Calculated properties

According to vdW-DF2, Rb<sub>3</sub>RhO<sub>4</sub> (I4/mmm, No. 139) (constrained to the Cs<sub>3</sub>RhO<sub>4</sub> lattice) has a calculated band gap of 0.00 eV. According to r2SCAN+D4, Ga<sub>6</sub>N<sub>3</sub>P<sub>2</sub>As (Pmm2, No. 25) (remark: doubtful: it includes the strain energy of another functional's geometry) has a formation energy of -0.37 eV per atom. According to PET-OMat-S+D3(BJ) (machine-learned potential), C7H6ClNO4S (P-1) (-0.5% uniaxial strain along [001]) has an energy relative to the unstrained cell of -0.006 meV/atom and a uniaxial stress, positive in tension of -0.036 GPa. According to r2SCAN meta-GGA, InGeP (P6<sub>3</sub>mc, No. 186) has a density of states within about 0.2 eV of the Fermi level of 0.371 states/eV per atom.